Calculated properties

Within DFT (r2SCAN), C dangling bond back-bonded to three C atoms near the SiO₂/diamond(111) interface (0.7 Å into the diamond from interface 1, total charge +1, reaction: C-H + H on an anion → bare C + H2) (remark: one path at one site in one model; not checked against measurements) is found to have a forward activation energy of 3.02 eV, an activation energy of the reverse reaction of 0.36 eV and a ΔE = E_final − E_initial of 2.66 eV.

Within hybrid DFT (HSE06), oxygen vacancy near the HfSiO₄/Si(001) interface (0.9 Å into the amorphous HfSiO4 from interface 1, the upper (001) face of Si against HfSiO4, total charge +1, reaction: among the atoms of Si-H-Si, a step that breaks Si-H and forms Si-Si, O-Hf and O-H) (remark: one path at one site in one model; a more direct path may be much lower; not checked against measurements) is found to have a forward activation energy of 1.42 eV and an activation energy of the reverse reaction of 1.61 eV.

the •Ge≡Ge3 defect near the HfO₂/Ge(001) interface (0.7 Å into the Ge from interface 2, the lower (001) face of Ge against HfO2, total charge 0, reaction: Ge-H → bare Ge + H on a nearby anion) was studied in hybrid DFT (HSE06) (remark: one path at one site in one model; not checked against measurements), where its forward activation energy equals 0.74 eV, its activation energy of the reverse reaction equals 1.50 eV and its ΔE = E_final − E_initial equals -0.76 eV.

Within HISS, a vacant O site near the interface of SiO₂ on the (110) surface of Si₀.₇₅Ge₀.₂₅ strained to Si (0.1 Å into the Si0.75Ge0.25 from interface 1, total charge 0, reaction: Si-Si + H2 → Si-H + H-Si) (remark: one path at one site in one model; not checked against measurements) is found to have a forward activation energy of 2.33 eV, an activation energy of the reverse reaction of 2.69 eV and a ΔE = E_final − E_initial of -0.36 eV.

oxygen vacancy near the Al₂O₃/Si(001) interface (2.8 Å into the amorphous Al2O3 from interface 1, the upper (001) face of Si against Al2O3, total charge 0, reaction: the O vacancy + H2 → 2 H on its cations) was studied in HISS (remark: one path at one site in one model; not checked against measurements), where its forward activation energy equals 0.82 eV, its activation energy of the reverse reaction equals 2.09 eV and its ΔE = E_final − E_initial equals -1.27 eV.

Within hybrid DFT (HSE06), an interface-adjacent O vacancy for o-HfO₂(100) on a-SiO₂ (5.0 Å into the amorphous SiO2 from interface 1, total charge 0, reaction: Si-Si + H2O → Si-OH + H-Si) (remark: one path at one site in one model; may include a change elsewhere in the stack; the start differs between HSE06 and r2SCAN; not checked against measurements) is found to have a forward activation energy of 1.41 eV.

an O vacancy near the amorphous Al₂O₃/β-Ga₂O₃(2̄01) interface (5.0 Å into the amorphous Al2O3 from interface 1, total charge +2, reaction: H in the O vacancy + H on a nearby anion → the vacancy + H2) was studied in DFT (r2SCAN) (remark: one path at one site in one model; not checked against measurements), where its forward activation energy equals 0.30 eV, its activation energy of the reverse reaction equals 1.35 eV and its ΔE = E_final − E_initial equals -1.05 eV.

a regular O atom near the interface of Al2O3 on cation-terminated In0.5Ga0.5As(001) (0.8 Å into the amorphous Al2O3 from interface 2, the lower cation-terminated (001) face of In0.5Ga0.5As against Al2O3, total charge +1, reaction: H in a bond of the channel → H on the interface's O) was studied in hybrid DFT (HSE06) (remark: one path at one site in one model; the bonds that change differ from those named; not checked against measurements), where its forward activation energy equals 0.95 eV.

a C dangling bond (backed by three Si) near the interface of SiO2 on the polar faces of 4H-SiC (model 2) (0.8 Å into the 4H-SiC from interface 2, the C face, (000-1), of 4H-SiC against SiO2, total charge 0, reaction: C• + H2 → C-H + H) was studied in hybrid DFT (HSE06) (remark: one path at one site in one model; the start is hardly a minimum; this method missed its lab check), where its forward activation energy equals 0.03 eV and its ΔE = E_final − E_initial equals -0.25 eV.

an interface-adjacent O vacancy for o-Hf₀.₅Zr₀.₅O₂(100) on a-SiO₂ (5.0 Å into the amorphous SiO2 from interface 1, total charge 0, reaction: Si-Si + HF → Si-F + H-Si) was studied in DFT (r2SCAN) (remark: one path at one site in one model; may include a change elsewhere in the stack; not checked against measurements), where its forward activation energy equals 1.27 eV, its activation energy of the reverse reaction equals 3.07 eV and its ΔE = E_final − E_initial equals -1.81 eV.

the •Ge≡Ge3 defect near the SiO₂/Ge(001) interface (1.1 Å into the Ge from interface 2, total charge +1, reaction: Ge-H → bare Ge + H in a nearby bond) was studied in HISS (remark: one path at one site in one model; a carrier stays in the bands, so the reacting atoms have another charge; not checked against measurements), where its forward activation energy equals 2.26 eV.

Within HISS, a Si dangling bond (backed by three Si, a centre of the Pb family) near the interface of structural model 3 of the Si(001)/SiO₂ interface (0.9 Å into the Si from interface 1, total charge 0, reaction: Si-H + HCl → Si-Cl + H2) (remark: one path at one site in one model; not checked against measurements) is found to have a forward activation energy of 1.09 eV, an activation energy of the reverse reaction of 1.83 eV and a ΔE = E_final − E_initial of -0.74 eV.

an As dangling bond (backed by two Ga and one As) near the interface of Al2O3 on As-terminated GaAs(001) (1.6 Å into the GaAs from interface 2, the lower As-terminated (001) face of GaAs against Al2O3, total charge 0, reaction: As-H → H in one of that atom's back bonds) was studied in RPBE (remark: one path at one site in one model; the bonds that change differ from those named; the reactants have a lower arrangement; not checked against measurements), where its forward activation energy equals 0.36 eV and its ΔE = E_final − E_initial equals -0.62 eV.

an N vacancy near the interface of SiO₂ on polar Al₀.₂₅Ga₀.₇₅N surfaces (5.9 Å into the Al0.25Ga0.75N from interface 2, the N face, (000-1), of Al0.25Ga0.75N against SiO2, total charge +2, reaction: H in the N vacancy → the vacancy + H on a nearby anion) was studied in DFT (r2SCAN) (remark: one path at one site in one model; not checked against measurements), where its forward activation energy equals 2.36 eV.

the •Ge≡Ge3 defect near the Al₂O₃/Ge(001) interface (0.7 Å into the Ge from interface 1, the upper (001) face of Ge against Al2O3, total charge 0, reaction: Ge-H → H in one of that atom's back bonds) was studied in RPBE (remark: one path at one site in one model; a route with other bond changes is lower; not checked against measurements), where its forward activation energy equals 0.82 eV and its activation energy of the reverse reaction equals 0.50 eV.

nitrogen vacancy near the HfO₂/GaN(0001) interface (4.1 Å into the GaN from interface 1, the Ga face, (0001), of GaN against HfO2, total charge +2, reaction: H in the N vacancy → the vacancy + H on a nearby anion) was studied in DFT (r2SCAN) (remark: one path at one site in one model; not checked against measurements), where its forward activation energy equals 2.29 eV, its activation energy of the reverse reaction equals 1.19 eV and its ΔE = E_final − E_initial equals 1.10 eV.

an O dangling bond with two Al back bonds close to the interface of amorphous Al₂O₃ on monolayer WSe₂ (1.3 Å into the amorphous Al2O3 from interface 1, total charge 0, reaction: O-H → bare O + H on a nearby anion) was studied in HISS (remark: one path at one site in one model; may include a change elsewhere in the stack; not checked against measurements), where its forward activation energy equals 0.61 eV, its activation energy of the reverse reaction equals 0.51 eV and its ΔE = E_final − E_initial equals 0.10 eV.

Within DFT (r2SCAN), a Ge dangling bond (backed by two Si and one Ge) near the interface of SiO2 on relaxed Si0.5Ge0.5(001) (1.4 Å into the Si0.5Ge0.5 from interface 1, total charge +1, reaction: Ge-H + H on an anion → bare Ge + H2) (remark: one path at one site in one model; the reactants have a lower arrangement; the same calculation in HSE06 missed its lab check) is found to have a forward activation energy of 0.06 eV and a ΔE = E_final − E_initial of -0.35 eV.